Simulation summary

Sr4Ir2Pt2CN3 [Fmmm]; MACE-MPA-0 (machine-learned potential); formation enthalpy -0.52 eV/atom
LaNiGe2Si [I4mm]; MACE-MPA-0 (machine-learned potential); formation enthalpy -0.66 eV/atom
MgGeS2 [P63mc]; DFT-r2SCAN (remark: doubtful: it includes the strain energy of another functional's geometry); formation enthalpy -0.81 eV/atom
Rb2PdAgF6 [Fm-3m]; BLYP (remark: doubtful: it includes the strain energy of another functional's geometry); formation enthalpy -2.19 eV/atom
Sc2SbSe [P-6m2]; RPA@r2SCAN; formation enthalpy -1.40 eV/atom
CdZr2Al [P4/mmm]; DFT (LDA); formation enthalpy -0.37 eV/atom
Hg3BiClI2 [Pm]; DFT-HSE06; formation enthalpy -0.37 eV/atom
NiCuS2 [P-4m2]; SCAN+rVV10; formation enthalpy -0.24 eV/atom
Y2Lu2O [P4/mmm]; MACE-MPA-0 (machine-learned potential); formation enthalpy -1.14 eV/atom
BaRhAl6 [P4/mmm]; DFT-r2SCAN; formation enthalpy -0.45 eV/atom
AuAgCl6 [P312]; DFT (LDA); formation enthalpy -0.41 eV/atom
In2Al2GaSb4As [Imm2]; DFT (LDA) (remark: doubtful: it includes the strain energy of another functional's geometry); formation enthalpy -0.13 eV/atom